DFT results

We ran DD-PBE0 on HSE06 geometries on a scandium-on-aluminum substitution adjacent to a lithium-on-aluminum substitution in w-aluminum nitride (charge 0, spin 1, about Cs symmetry, nucleus: Al with 4 N at 1.87 to 1.91 Å, 1.91 Å from the atom with the most spin, mean of 2 alike) (remark: the isotropic part lacks core polarization) and found that its ²⁷Al isotropic hyperfine coupling constant is -11.3 MHz and its axial part b of the aluminum-27 hyperfine interaction (A∥ = A_iso + 2b) is 0.89 MHz.